Simulation summary

crystal; symmetry; case; theory; remark; E_surf [J/m^2]
AgAu2Ga2Sc; No. 164; (11-20) facet, 8.9 Å film; DFT (PBEsol); -; 1.17
Ti6C3O2; C2/m; (110) surface, 8.7 Å film; TM; doubtful: it includes the strain energy of another functional's geometry; 3.08
Ru5Sc6Sn; No. 71; (001) facet, 13.5 Å film; HSEsol; doubtful: it includes the strain energy of another functional's geometry; 2.51
Ag4Sn; No. 87; (110) facet, 4.6 Å film; MS-PBEl; doubtful: it includes the strain energy of another functional's geometry; 0.95